First-principles data

[r2SCAN+rVV10] Si(110):H (1 H per top Si), etch step (*Si)(*SiH)2Si(OH) + H2O2(g) → (*SiH)2Si(OH)2 + *Si(OH) (H2O2 breaking the Si-Si back bond), simulation cell of 1.25 nm²: vibrational zero-point correction to the product energy with respect to the infinitely separated reactants = 0.05 eV
[scalar-relativistic CCSD(T)] pair of neutral He and Hg atoms in vacuum, zero of energy at infinitely separated atoms, lowest electronic state obtained (remark: not checked against measurements): pair interaction energy at an interatomic distance of 1.4 Å = 5.949 eV, pair interaction energy at an interatomic distance of 1.5 Å = 4.309 eV, pair interaction energy at an interatomic distance of 1.6 Å = 3.156 eV, pair interaction energy at an interatomic distance of 1.8 Å = 1.728 eV, pair interaction energy at an interatomic distance of 2 Å = 0.953 eV, pair interaction energy at an interatomic distance of 2.2 Å = 0.521 eV